First-principles data

* SSe9Sn3Ta2 (#1), neutral Se vacancy defect (site 9 of 9), 30 atoms per supercell, pure elements as reference: r2SCAN+D3(BJ) ΔEf 1.6 eV
* Cd4HgSe6Zn (#156), neutral antisite Cd on the Hg sublattice, 48 atoms per supercell, pure elements as reference: AM05 (remark: doubtful: it includes the strain energy of another functional's geometry) ΔEf -0.5 eV